Calculations on In5AgO8 (F-43m) with r2SCAN+rVV10 yield a formation enthalpy of -1.61 eV atom⁻¹.

When Pt3Hf (P63/mmc) is measured, the formation enthalpy is -513 kJ/mol (298 K). Calculations on L12 Pt3Hf (Pm-3m) with r²SCAN yield a formation enthalpy of -1.15 eV atom⁻¹.

Calculations on Ge2Te3 (P-3) with r²SCAN yield a formation enthalpy of -0.06 eV atom⁻¹.

With r²SCAN, we obtain for HfAs (Cmcm) a formation enthalpy of -1.08 eV atom⁻¹.

When CdSnP2 (I-42d) is measured, the formation enthalpy is -89.8 kJ/mol. Calculations on cadmium tin diphosphide chalcopyrite with HSE06+D3 yield a formation enthalpy of -0.13 eV atom⁻¹.

Experimentally, HfN (Fm-3m) has a formation enthalpy of -88.2 kcal/mol (B1, 298 K). With r²SCAN, we obtain for rock salt hafnium(III) nitride (Fm-3m) a formation enthalpy of -1.92 eV atom⁻¹.

Experimentally, KN3 (I4/mcm) has a formation enthalpy of -1.4 kJ/mol (298 K). Calculations on tetragonal KN3 (I4/mcm) with r²SCAN yield a formation enthalpy of -0.19 eV atom⁻¹.

Calculations on Sn4Zr8CN3 (P-3m1) with r²SCAN yield a formation enthalpy of -1.13 eV atom⁻¹.